DFT results

CCHCH2CHCCH2CH2CO* → CCHCH2CHCCHCH2CO* + H* on Pt(111) was studied in harmonic transition-state theory on RPBE//rev-vdW-DF2, where its log10 of the forward rate constant in s⁻¹ (200 °C) equals 2.6, its log10 of the forward rate constant in s⁻¹ (300 °C) equals 4.5, its log10 of the forward rate constant in s⁻¹ (400 °C) equals 5.8 and its log10 of the backward rate constant in s⁻¹ (300 °C, per site at unit coverages) equals 4.4.
An O atom (neighbours Ga at 1.89 Å (which has 5 O), Zn at 2.05 Å (4 O), Zn at 2.15 Å (4 O), In at 2.16 Å (5 O)) in amorphous In-Ga-Zn oxide (In:Ga:Zn = 1:1:2) (defect-free, quenched sample 5, 1 eV broadening, energy scale calibrated to ZnO's measured peak) was studied in r²SCAN with half a core hole (remark: not checked against measurements; a learned potential made the glass), where its peak cross-section of the O K-edge absorption (1st of 2 peaks) equals 1.27 Mb and its peak cross-section of the O K-edge absorption (2nd of 2 peaks) equals 0.90 Mb.
Within RPBE//rev-vdW-DF2, the reaction SiH4* → SiH3* + H* on Ru(0001) precovered with 11.8 F per nm² (1.02 nm² cell) (remark: the barrier may be too high, as the path starts above the reactants' lowest state; the layer rearranges into a higher form than its reference, and a lower one may exist; a lower path, on which other bonds change too, may exist; the barrier may be too low, as DFT didn't follow the whole path) is found to have an activation barrier from the adsorbed reactant of 1.23 eV.
Within PBEsol ΔSCF on r²SCAN geometries, C on O's site next to Ti on Hf's site in monoclinic HfO2 (P21/c) (charge +2, on the O site with 3 Hf at 2.04 to 2.14 Å, atom: Ti with 6 O at 1.95 to 2.32 Å and 1 C at 1.98 Å, part of the defect) (remark: such values missed their lab check, which had only other elements) is found to have a core-level Ti 2p binding-energy shift (relative to Ti on Hf's site at charge 0) of -0.84 eV.
Within r²SCAN ΔSCF on r²SCAN+rVV10 geometries, an N atom (in C4H13N2O3Si; bonded to 2 C and Si) of the adsorbed product of the step O-SiH(NMe2)2* + O3 → O-Si(NMe2)2(OOOH)* (earlier: SiH(NMe2)3 binds at O-H and loses NMe2 as HNMe2) on (101) surface of α-cristobalite SiO2 with a single-silanol density of 4.9 nm⁻² (coverage 0.61 × 10¹⁴ cm⁻²) (remark: its lab check passed, but had no case like this; the product may have lower forms) is found to have a core-level N 1s binding energy (from the vacuum level of the adsorbate-free surface, calibrated to one measured line) of 404.30 eV.
Within HSE06 ΔSCF on r²SCAN+rVV10 geometries, a C atom (bonded to 2 H, C and Zn, and to Zn of the surface) of intact adsorbed ZnEt2 on hydroxylated (0001) slab of wurtzite ZnO (bridging OH: 5.6 nm⁻²) (coverage 0.92 × 10¹⁴ cm⁻²) (remark: its lab check passed, but had no case like this; the slab has an unscreened polarization field; the slab's own field lowers the top's lines by roughly 0.2 eV against the substrate's; at best metastable, as a reacted form is lower; a bond of the surface opens) is found to have a core-level C 1s binding energy (from the vacuum level of the adsorbate-free surface, calibrated to one measured line) of 287.70 eV.
Within r²SCAN on r²SCAN+rVV10 geometries, intact adsorbed BMe3 on (OH + H)/Si(100)-(2×1) (one pair per dimer, all OH on one side of the row) (coverage 0.85 × 10¹⁴ cm⁻²) (remark: the surface is metastable, as it has a lower form) is found to have a shift of the vacuum level by the adsorbate (relative to the adsorbate-free surface) of 0.46 eV.
Interstitial Li at the P core of the perfect 60° dislocation in InP (F-43m) (Burgers vector 1/2⟨110⟩, line along ⟨110⟩, glide plane (111), core structure: glide set, with a 5/7 ring and a single period, one defect per 16.7 Å of line) was studied in r2SCAN (remark: this method missed its lab check in Si; includes the potential of a charged line, which depends on the cell), where its binding energy to the dislocation (positive if they attract, charge +1) equals 0.53 eV.
Within HSE06 ΔSCF on r²SCAN geometries, a Ga atom (with a share of the trapped electrons; neighbours O at 1.86, 1.90 and 1.98 Å; nearest metal Zn at 2.44 Å; 3.14 Å from the defect) at an O vacancy holding one H (charge -1; as H on metal; the missing O was bonded to 2 Ga and 1 Zn; nearest metals Zn at 1.7 Å, Ga at 1.9 Å, Zn at 2.5 Å, Zn at 3.0 Å and Ga at 3.1 Å) in amorphous Ga-Zn oxide (Ga:Zn = 1:1) (remark: not checked against measurements; a learned potential made the glass; metals trap two of the electrons; includes a lasting rearrangement of the glass; without the cell's charged background, about 0.2 eV higher per unit of positive charge) is found to have a core-level Ga 2p binding-energy shift (relative to its element's mean in the defect-free film) of -0.71 eV.
Within r2SCAN, an O atom (bonded to 1 Ga and 2 Zn; 3.15 Å from the defect) at interstitial H (charge -1; as H on metal; nearest metals Zn at 1.7 Å, Ga at 1.8 Å, Ga at 2.7 Å, Zn at 2.8 Å and Zn at 3.0 Å) in amorphous gallium-zinc oxide (1:2 Ga:Zn) (remark: such values missed their lab check; a learned potential made the glass; usually not the lowest form at this charge; includes a lasting rearrangement of the glass) is found to have a quadrupole coupling C_Q of ¹⁷O of 5.37 MHz and a field-gradient asymmetry η of 0.34.
Within r²SCAN+rVV10 on rescaled r²SCAN geometries, one I atom captured by the Ti monovacancy in Ti2N (P42/mnm) (I in V_Ti (8 Ti, 2 N nearby), displaced host N, solution energy with vacancy formation, I from HI, H2 released, μ_Ti = elemental Ti) (remark: not checked against measurements) is found to have a solution energy (without zero-point energy) of 5.09 eV and a solution energy (with zero-point energy from r2SCAN) of 5.11 eV.
Intact adsorbed Co(CO)3(NO) on bare Ir(111) (coverage 0.98 per nm²) was studied in r²SCAN on r²SCAN+rVV10 geometries (remark: at best metastable, as a reacted form is lower), where its work function with the adsorbate equals 5.59 eV.
GaN(10-10) with 4.1 × 10¹⁴ NH2 cm⁻² replaced by Cl, starting from one NH2 per top Ga and one H per top N (surface unit cell of 0.99 nm²) was studied in rev-vdW-DF2//r²SCAN+rVV10, where its shift of the vacuum level from the unmodified surface (against the potential deep in the slab) equals 0.77 eV.
Within r²SCAN with half a core hole, an O atom (of a hydroxyl; neighbours Ga at 1.89 Å (which has 4 O), In at 2.23 Å (6 O); H at 0.975 Å; 0.98 Å from the defect) at interstitial H (charge +1; as a hydroxyl; nearest metals Ga at 2.5 Å, In at 2.7 Å, In at 3.0 Å, Zn at 3.0 Å and Ga at 3.1 Å) in a-In–Ga–Zn–O with cation ratio In:Ga:Zn = 1:2:1 (convolved with a 1 eV broadening function, energies calibrated on the observed peak of ZnO) (remark: not checked against measurements; a learned potential made the glass) is found to have a peak cross-section of the O K-edge absorption (1st of 2 peaks) of 1.60 Mb and a peak cross-section of the O K-edge absorption (2nd of 2 peaks) of 0.57 Mb.
Within r²SCAN-D4/SMD//B3LYP-D4, the wet-chemical oxidation of silicon by an aqueous HF/H2O2 mixture as modeled at the Si-Si bond of the SiH(SiH3)F-SiH3 cluster (3 additional explicit water molecules, 1 M preassociated etchant, stepwise oxidation) (remark: this method missed its lab check; a structure keeps a stray imaginary mode) is found to have a Gibbs energy of the reactant complex relative to the separated reactants (25 °C) of 21.7 kJ/mol.
Within HSE06, the oxygen monovacancy in the near-interface region of nitrogen-incorporated SiO2 on the 4H-SiC polar faces (5.6 Å into the amorphous SiO2 from interface 1, the Si face, (0001), of 4H-SiC against nitrided SiO2, total charge 0, reaction: Si-Si + HF → Si-F + H-Si) (remark: one path at one site in one model; an end point may not be fully relaxed; may include a change elsewhere in the stack; more than one step, with one saddle converged; not checked against measurements) is found to have an energy of the transition state relative to the neutral site alone and HF in the gas of 1.38 eV.
the aqueous cleavage of the Ga-O bond of Ga(OH)2(H2O)-OZn(OH)(H2O)2 (a cluster model of an oxide of In, Ga, Zn or Sn, such as IGZO or ITO) by acid hydrolysis with H3O⁺ (3 more waters included explicitly, 1 mol dm⁻³ etchant, proceeds by hydrolysis) was studied in PBE0-D3(BJ)/SMD//B3LYP-D4 (remark: this method missed its lab check; the change with temperature is unreliable; the metal has fewer neighbors than in many solids, so may react far more easily than its film; the metal may hold too few waters; ωB97M-V's barriers on metals are below measured ones; forms with a further bridge, which can be much lower, were left out), where its log10 of the Eyring rate per bond in s⁻¹ (80 °C, 1 mol/L of etchant) equals 2.4 and its log10 of the Eyring rate per bond in s⁻¹ (160 °C, 1 mol/L of etchant) equals 4.3.
Within r2SCAN, an O atom (bonded to 2 In, 1 Ga and 1 Zn; 2.52 Å from the defect) at an O vacancy holding one H (charge -1; as H on metal; the missing O was bonded to 1 In, 2 Ga and 1 Zn; nearest metals Ga at 1.8 Å, In at 1.9 Å, Ga at 2.3 Å, Zn at 2.3 Å and Ga at 3.5 Å) in a-In–Ga–Zn–O with cation ratio In:Ga:Zn = 3:2:1 (remark: not checked against measurements; a learned potential made the glass; metals trap two of the electrons, and in HSE06 such forms are almost never as stable as charge +1; without the cell's charged background, about 0.2 eV higher per unit of positive charge; with the core hole its sign may differ) is found to have an initial-state O 1s binding-energy shift (relative to its element's mean in the defect-free film) of 0.28 eV and an initial-state O 1s binding-energy shift (relative to the same atom without the defect) of 0.13 eV.
VOCl3 + BCl3 → V(BCl2O)Cl4 (addition, gas phase) was studied in ωB97X-D3(BJ), where its reaction entropy at 298 K and 1 bar equals -157.4 J/(mol K) and its zero-point contribution to the reaction enthalpy equals 3.8 kJ/mol.
Within HSE06, the C_Al-V_Al complex in alpha-Al2O3 (R-3c) (global-minimum configuration found for each charge state) (remark: the spin is unsure; the supercell may bias an open shell's anisotropy; not checked against measurements) is found to have a transition level above the valence band top at a hydrostatic volume change of -1.5% (0/-1) of 1.397 eV, a transition level above the valence band top at a hydrostatic volume change of +1.5% (0/-1) of 1.385 eV, a transition level above the valence band top at -2% biaxial strain in the (001) plane (0/-1) of 1.347 eV, a transition level above the valence band top at +2% biaxial strain in the (001) plane (0/-1) of 1.234 eV, a transition level above the valence band top at -1% strain under uniaxial stress along [100] in the most favourable orientation (0/-1) of 1.364 eV and a transition level above the valence band top at +1% strain under uniaxial stress along [100] in the most favourable orientation (0/-1) of 1.347 eV.
A Bi_Hf center in hafnon (HfSiO4) (net spin moment: 1 μB for charge 0, 0 μB for charge -1) was studied in r2SCAN (remark: such energies were too low in their lab check), where its vertical emission energy if radiative (electron capture at charge 0) equals 3.71 eV, its vertical photoionization energy (electron release from charge -1) equals 5.38 eV, its vertical emission energy if radiative (hole capture at charge -1) equals 0.62 eV and its vertical photoionization energy (hole release from charge 0) equals 2.29 eV.
A C atom (in C2H5Ga; bonded to 3 H and C) of the adsorbed product of the step O-H* + O-GaEt2* → (O)2GaEt* + C2H6 (earlier: GaEt3 binds at O-H and loses Et as C2H6) on hydroxylated rutile-phase SnO2(110) with 4.7 on-top OH and 4.7 bridging OH per square nanometre (coverage 0.78 × 10¹⁴ cm⁻²) was studied in r²SCAN on r²SCAN+rVV10 geometries (remark: the product may have lower forms), where its Bader charge of C (ground state) equals 0.05 e, its Bader charge of C (with the core hole, counting its charge) equals -1.07 e and its adsorbate's gain of Bader electrons with the core hole (which overstates the charge transfer) equals 0.14.
Within LAK on r²SCAN geometries, a Zn atom (neighbours O at 2.06, 2.07, 2.09 and 2.29 Å; H at 1.74 Å; nearest metal Zn at 2.78 Å; 1.74 Å from the defect) at an O vacancy with one H 2.3 Å away (charge -1; as H on metal; the missing O was bonded to 1 In and 3 Zn; the metals nearest to the vacant site are In at 1.9 Å, Zn at 2.0 Å, Zn at 2.2 Å, Zn at 2.2 Å and In at 3.0 Å) in amorphous In-Zn oxide (In:Zn = 1:1) (remark: such values missed their lab check; a learned potential made the glass; it may ionize in a larger cell; metals trap two of the electrons, and in HSE06 such forms are almost never as stable as charge +1) is found to have a quadrupole coupling C_Q of ⁶⁷Zn of -8.4 MHz and a field-gradient asymmetry η of 0.40.
Within r²SCAN+rVV10//rev-vdW-DF2, the reaction Ru(Me-amd)2(CO)2* → Ru(Me-amd)(CO)2* + Me-amd* on Al/Ru-terminated RuAl(110) (Me-amd: N,N'-dimethylacetamidinate) (remark: the same calculation in rev-vdW-DF2 missed its lab check; the slab's lower magnetic state isn't used) is found to have an activation barrier from the adsorbed reactant of 0.70 eV and an energy of the transition state relative to the gas-phase reactant of -4.19 eV.